{"formula": "orthorhombic CaGeSr", "sg": "Pnma", "xc": "HSE06 with spin-orbit coupling where it matters, averaged at 300 K, over all directions", "mean hole mass in HSE06 [mₑ]": 0.50}
{"formula": "orthorhombic Al4CO4", "sg": "Cmc21", "xc": "Boltzmann equation in r²SCAN", "share of the lattice thermal conductivity that is tunnelling between modes at 300 K by the Boltzmann equation in r2SCAN [%]": 0.55, "ratio of the best direction's lattice thermal conductivity to the worst's at 300 K by the Boltzmann equation in r2SCAN": 1.61, "lattice thermal conductivity in its worst direction at 300 K by the Boltzmann equation in r2SCAN [W/(m K)]": 37.10, "mean width of the phonons, as a share of their frequency, at 300 K by the Boltzmann equation in r2SCAN [%]": 0.39, "mean lattice thermal conductivity in r2SCAN at 300 K [W/(m K)]": 47.73}
{"formula": "orthorhombic Al4NiSr", "sg": "Pmma", "xc": "phonons alone in r²SCAN, at 300 K", "mean free path of electrons at 300 K in r2SCAN, with any correction for spin-orbit coupling [nm]": 13.7, "phonon-limited resistivity at 300 K in r2SCAN, with any correction for spin-orbit coupling [μΩ cm]": 25.40}
{"formula": "Mg2HgCdS4", "sg": "I-42m", "xc": "r2SCAN", "lattice thermal conductivity in its best direction at 300 K by the Boltzmann equation in r2SCAN [W/(m K)]": 4.84}